Computed values

* WMo₃S₄Te₄ [P-6m2], Bi_{S} center (next to 3 Mo), 1 out of 16: rVV10 (remark: doubtful) total magnetic moment per cell 0.259 μB, largest local spin magnetic moment μ_spin 0.056 μB
* Y3Co2 [P-3m1], (10-10) surface, 11.9 Å film: LDA vacuum work function 3.50 eV
* CaEuFe₄Si₄ [Cmmm]: PBEsol+U+SOC mean density of states in a window of roughly ±0.4 eV centred on E_F 1.031 states/eV per atom, largest local spin magnetic moment μ_spin 6.586 μB, largest orbital moment magnitude on any atom 0.148 μB
* Cd4ZnSe2Te3 [R3m], (11-20) surface, 8.8 Å film: r²SCAN ionisation energy 5.71 eV
* half-Heusler VRuSb, Ir_{Ru} center, 1 out of 8: LDA (remark: doubtful: it includes the strain energy of another functional's geometry) energy of substitution -0.19 eV
* C15 TiCo2 [Fd-3m], Sc substituting for Co, 1 in 16: r²SCAN mean density of states in a window of roughly ±0.4 eV centred on E_F 1.331 states/eV per atom
* K₂TlCl₃ [Immm]: r²SCAN cell volume per atom 31.9 Å3/atom
* SrAu2Al2 [I4/mmm], (100) surface, 8.6 Å film: rev-vdW-DF2 (remark: doubtful: it includes the strain energy of another functional's geometry) γ_surf 1.16 J/m²
* CoPtNi₂Si₅ [P3m1], (11-20) surface plane, 5.6 Å thick layer: r²SCAN theoretical energy band gap 0.00 eV
* Sr₄Ca₃, (110) film, roughly 10 Å in thickness, a {110} face of the cubic parent, outermost calcium substituted with yttrium: PBEsol mean density of states in a window of roughly ±0.2 eV centred on E_F 1.817 states/eV per atom
* PbO2 [I4/m], (110) surface, 15.9 Å film: vdW-DF CBM depth below vacuum 7.03 eV
* Cu₆Zn [R-3], Li_{Zn} center, 1 out of 4: r²SCAN mean density of states in a window of roughly ±0.4 eV centred on E_F 0.290 states/eV per atom